{"compound": "infinite-layer CuCaO2", "system": "point defect Bi_{Ca}, substitution level 1/8", "method": "DFT (LDA)", "density of states within about 0.4 eV of the Fermi level [states/eV per atom]": 0.164}
{"compound": "RbVSe2", "space_group": "Fddd", "method": "HSEsol", "remark": "doubtful: the run may have ended in a false, metastable or unconverged electronic or spin state", "largest spin moment on one atom [μB]": 1.849}
{"compound": "SnMgP", "system": "(100)-cut slab, ≈9-Å-thick layer with the outermost Mg substituted by In, indices in the ordered crystal's lattice basis", "method": "DFT-r2SCAN", "work function [eV]": 4.38}
{"compound": "InP (indium(III) phosphide)", "system": "point defect Fe_{In}, substitution level 1/16", "method": "DFT-PBEsol", "remark": "doubtful: the moment doesn't fit the electron count, so bands are partly filled on this k-mesh", "net spin moment of the cell [μB]": 3.889, "largest spin moment on one atom [μB]": 2.811}
{"compound": "Ag5Y2Mg", "space_group": "I4/mmm", "system": "point defect Gd_{Y}, substitution level 1/8", "method": "DFT-PBEsol", "density of states within about 0.4 eV of the Fermi level [states/eV per atom]": 0.634, "spin polarisation near the Fermi level [%]": -9.39, "net spin moment of the cell [μB]": 7.204, "largest spin moment on one atom [μB]": 7.049}
{"compound": "Ni2Si (dinickel silicide)", "space_group": "Pmmn", "system": "point defect V_{Ni}⁰ (12-fold site), Si-rich case, periodic cell with 36 atoms", "method": "DFT (LDA)", "remark": "doubtful: it includes the strain energy of another functional's geometry", "formation energy [eV]": 0.52}
{"compound": "In2AuPd8(100) slab", "space_group": "C2/m", "system": "13.4 Å slab", "method": "DFT-PBEsol", "density of states within about 0.2 eV of the Fermi level [states/eV per atom]": 0.627}
{"compound": "YBa3Sb3", "space_group": "C2/c", "method": "DFT-r2SCAN", "lattice constant a [Å]": 10.69, "lattice constant b [Å]": 13.73, "lattice constant c [Å]": 8.649}
{"compound": "SnCaGeP2", "space_group": "R3m", "method": "r2SCAN+rVV10", "calculated band gap [eV]": 0.21}
{"compound": "Be4B", "space_group": "P4/nmm", "system": "neutral B vacancy, 40-atom cell", "method": "HSE12s", "density of states within about 0.4 eV of the Fermi level [states/eV per atom]": 0.111}
{"compound": "Au2Ta3(001) slab", "space_group": "I4/mmm", "system": "15.2 Å slab", "method": "HSE03", "remark": "doubtful: it includes the strain energy of another functional's geometry", "surface energy [J/m²]": 1.79}
{"compound": "Ta2NbWC2", "space_group": "P3m1", "system": "(11-20) surface, 9.3 Å film", "method": "DFT (LDA)", "density of states within about 0.2 eV of the Fermi level [states/eV per atom]": 0.703}